- WGeAs (C2/m), (100) surface, 12.0 Å film: HISS+SOC (remark: doubtful: it includes the strain energy of another functional's geometry) surface energy per unit area 1.87 J m-2
- Mg7Sn (100) (I4/mmm, tetragonal), 4.5 Å film: r²SCAN surface energy per unit area 0.76 J m-2
- PtNiCu3 (010) (Imm2, orthorhombic), 7.0 Å film: EAM (force field) surface energy per unit area 1.97 J m-2
- RbAuS2 (100) (Cmcm, orthorhombic), 14.2 Å film: PET-OMAD-S (machine-learned potential) surface energy per unit area 0.17 J m-2